Crystal & Space group & System & Theory & Remark & Result \\
\hline
tetragonal Hf$_{2}$Si (dihafnium silicide) & I4/mcm & random distribution of Hf on the Si sublattice, 6.2 defects per 100 lattice sites, i.e. 19% of the Si sublattice & r2SCAN on PBEsol geometries & - & g(E$_{F}$), electronic density of states per atom at the Fermi level 0.56 states/(eV atom) \\
amorphous Ir$_{20}$Si$_{80}$ (a-Ir$_{20}$Si$_{80}$) & - & from a melt-quench simulation & LDA on PBEsol geometries & not fully relaxed; a learned potential made the glass & total DOS per atom at the Fermi energy 0.26 states/(eV atom) \\
amorphous Ta$_{60}$Si$_{15}$N$_{25}$ (a-Ta$_{60}$Si$_{15}$N$_{25}$) & - & from a melt-quench simulation & r2SCAN on PBEsol geometries & a learned potential made the glass & total DOS per atom at the Fermi energy 0.41 states/(eV atom) \\
tetragonal MoSi$_{2}$ (moly disilicide) & I4/mmm & random distribution of P on the Si sublattice, 12.2 defects per 100 lattice sites, i.e. 18% of the Si sublattice & r2SCAN on PBEsol geometries & - & g(E$_{F}$), electronic density of states per atom at the Fermi level 0.24 states/(eV atom) \\
cubic RuSi (ruthenium monosilicide) & Pm-3m & random distribution of Si on the Ru sublattice, 11.8 defects per 100 lattice sites, i.e. 24% of the Ru sublattice & r2SCAN on PBEsol geometries & the lattice partly rebuilt itself on relaxing; a cell changed shape, which a film might not allow; not fully relaxed & g(E$_{F}$), electronic density of states per atom at the Fermi level 0.26 states/(eV atom) \\
CoSi & P213 & randomly placed Co vacancies, 12.0 per 100 lattice sites, or 24% of the Co sites & LDA on PBEsol geometries & - & g(E$_{F}$), electronic density of states per atom at the Fermi level 0.35 states/(eV atom) \\
cubic TaN (tantalum(III) nitride) & Fm-3m & random distribution of Cl on the N sublattice, 2.9 defects per 100 lattice sites, i.e. 6% of the N sublattice & GGA-PBEsol & the perfect host distorts too & g(E$_{F}$), electronic density of states per atom at the Fermi level 0.33 states/(eV atom) \\
orthorhombic IrSi (iridium monosilicide) & Pnma & disorder due to antisite defects, degree of long-range order η = 0.50, 1 for perfect order, 0 for a random alloy & GGA-PBEsol & the lattice partly rebuilt itself on relaxing; a cell changed shape, which a film might not allow; not fully relaxed & g(E$_{F}$), electronic density of states per atom at the Fermi level 0.36 states/(eV atom); energy per atom relative to the perfect crystal 0.322 eV atom⁻¹ \\
hexagonal Pd$_{2}$Si (dipalladium silicide) & P-62m & random distribution of Si on the Pd sublattice, 5.8 defects per 100 lattice sites, i.e. 9% of the Pd sublattice & r2SCAN on PBEsol geometries & many defects may have changed form on relaxing; a cell changed shape, which a film might not allow & g(E$_{F}$), electronic density of states per atom at the Fermi level 0.24 states/(eV atom) \\
RhSi & P213 & randomly placed Rh atoms on Si sites, 6.2 per 100 lattice sites, or 12% of the Si sites & LDA on PBEsol geometries & - & g(E$_{F}$), electronic density of states per atom at the Fermi level 0.50 states/(eV atom) \\
hexagonal Al$_{3}$Ir & P6$_{3}$/mmc & random distribution of Al on the Ir sublattice, 6.2 defects per 100 lattice sites, i.e. 25% of the Ir sublattice & LDA on PBEsol geometries & the perfect host distorts too; the lattice partly rebuilt itself on relaxing; a cell changed shape, which a film might not allow & g(E$_{F}$), electronic density of states per atom at the Fermi level 0.29 states/(eV atom) \\
tetragonal CuAl$_{2}$ (copper dialuminide) & I4/mcm & randomly distributed N interstitials, 6.2 defects per 100 lattice sites & LDA on PBEsol geometries & - & g(E$_{F}$), electronic density of states per atom at the Fermi level 0.29 states/(eV atom) \\
cubic CoSi$_{2}$ (cobalt disilicide) & Fm-3m & randomly located silicon vacancy defects (V_Si), 2.9 defects per 100 lattice sites, i.e. 4% of the Si sublattice & LDA on PBEsol geometries & - & g(E$_{F}$), electronic density of states per atom at the Fermi level 0.36 states/(eV atom) \\
amorphous Ti$_{3}$Al (a-Ti$_{3}$Al) & - & from a melt-quench simulation & GGA-PBEsol & a learned potential made the glass & total DOS per atom at the Fermi energy 1.2 states/(eV atom); energy above the P63/mmc crystal 0.197 eV/atom \\
cubic Mo (molybdenum) & Im-3m & random distribution of Si on the Mo sublattice, 6.0 defects per 100 lattice sites & GGA-PBEsol & - & g(E$_{F}$), electronic density of states per atom at the Fermi level 0.56 states/(eV atom) \\
Al3Sc & Pm-3m & free-standing 1.42 nm thick (111) film, 6 atomic layers & RPBE on rescaled r2SCAN geometries & - & g(E$_{F}$), electronic density of states per atom at the Fermi level 0.402 states/(eV atom) \\
hexagonal Co (cobalt metal) & P6$_{3}$/mmc & suspended (10-10)-oriented film, 0.64 nm in thickness,, 6 atomic planes, both surfaces ending in Co 0.71 Å above the adjacent plane as cut & r2SCAN on rescaled PBEsol geometries & - & g(E$_{F}$), electronic density of states per atom at the Fermi level 0.843 states/(eV atom) \\
AuAl & P21/m & randomly placed Au vacancies, 6.0 per 100 lattice sites, or 12% of the Au sites & r2SCAN on PBEsol geometries & the perfect host distorts too; a cell changed shape, which a film might not allow & g(E$_{F}$), electronic density of states per atom at the Fermi level 0.23 states/(eV atom) \\
cubic Ag (metallic silver) & Fm-3m & free-standing [110] nanowire (d = 1.51 nm), periodic cell containing 30 atoms & PBEsol on rescaled r2SCAN geometries & - & g(E$_{F}$), electronic density of states per atom at the Fermi level 0.305 states/(eV atom) \\
tetragonal Pt$_{2}$Si (diplatinum silicide) & I4/mmm & randomly located silicon vacancy defects (V_Si), 6.1 defects per 100 lattice sites, i.e. 18% of the Si sublattice & GGA-PBEsol & even the perfect host changes shape in PBEsol, so it may not keep this structure & g(E$_{F}$), electronic density of states per atom at the Fermi level 0.28 states/(eV atom) \\
Mo2N & I41/amd & randomly placed Si atoms on Mo sites, 12.0 per 100 lattice sites, or 18% of the Mo sites & r2SCAN on PBEsol geometries & the perfect host distorts too; even the perfect host changes shape in PBEsol, so it may not keep this structure; a cell changed shape, which a film might not allow & g(E$_{F}$), electronic density of states per atom at the Fermi level 0.46 states/(eV atom) \\
Ir & Fm-3m & free-standing 1.11 nm thick (111) film, 5 atomic layers, with 7.8 O atoms/nm² adsorbed in an ordered layer on the top face & PBEsol + non-self-consistent spin-orbit coupling on rescaled r2SCAN geometries & - & electronic density of states D(E$_{F}$) per atom of the conducting material 1.09 states/(eV atom) \\
tetragonal NbP (niobium monophosphide) & I4$_{1}$md & suspended (112)-oriented film, 0.44 nm in thickness,, asymmetric slab of 4 atomic layers, Nb-terminated top surface & RPBE on rescaled r2SCAN geometries & - & smeared DOS at E$_{F}$ (Fermi level inside the gap) 0.104 states/(eV atom) \\
orthorhombic TiSi$_{2}$ (titanium disilicide) & Fddd & suspended (001)-oriented film, 1.07 nm in thickness,, a < b < c, 5 atomic layers thick, ordered F adlayer on the top surface at 5.1 atoms/nm² & r²SCAN & - & electronic density of states D(E$_{F}$) per atom of the conducting material 0.294 states/(eV atom) \\
amorphous NbSi$_{2}$ (a-NbSi$_{2}$) & - & from a melt-quench simulation & LDA on PBEsol geometries & a learned potential made the glass & total DOS per atom at the Fermi energy 0.46 states/(eV atom); energy above the P6222 crystal 0.392 eV/atom \\
hexagonal Ru (elemental ruthenium) & P6$_{3}$/mmc & randomly distributed O interstitials, 3.1 defects per 100 lattice sites & GGA-PBEsol & - & g(E$_{F}$), electronic density of states per atom at the Fermi level 0.81 states/(eV atom) \\
Al3Ti & I4/mmm & free-standing 0.61 nm diameter [110] nanowire, D022 structure, 10 atoms per repeat, as Al7Ti3 & RPBE on rescaled r2SCAN geometries & - & g(E$_{F}$), electronic density of states per atom at the Fermi level 0.768 states/(eV atom) \\
Ta & Im-3m & randomly placed P atoms on Ta sites, 3.0 per 100 lattice sites & r2SCAN on PBEsol geometries & - & g(E$_{F}$), electronic density of states per atom at the Fermi level 1.1 states/(eV atom) \\
Cu & Fm-3m & free-standing 0.89 nm thick (100) film, 5 atomic layers & r²SCAN & - & g(E$_{F}$), electronic density of states per atom at the Fermi level 0.300 states/(eV atom) \\
tetragonal TiAl (titanium monoaluminide) & P4/mmm & free-standing [001] nanowire (d = 0.63 nm), indices of the four-atom cell, 8 atoms per repeat, as Al4Ti4 & RPBE on rescaled r2SCAN geometries & - & g(E$_{F}$), electronic density of states per atom at the Fermi level 0.684 states/(eV atom) \\
cubic W (wolfram) & Im-3m & suspended (111)-oriented film, 1.83 nm in thickness,, 20 monolayers & PBEsol on rescaled r2SCAN geometries & - & g(E$_{F}$), electronic density of states per atom at the Fermi level 0.419 states/(eV atom) \\
tetragonal WSi$_{2}$ (tungsten silicide) & I4/mmm & randomly distributed C interstitials, 3.2 defects per 100 lattice sites & LDA on PBEsol geometries & the interstitials may not be on their most stable site & g(E$_{F}$), electronic density of states per atom at the Fermi level 0.12 states/(eV atom) \\